{"compound": "SrF2", "system": "(111) film, about 10 Å thick, with H for the outermost F", "method": "revPBE+D3(BJ)", "conduction band minimum below the vacuum level [eV]": 0.75}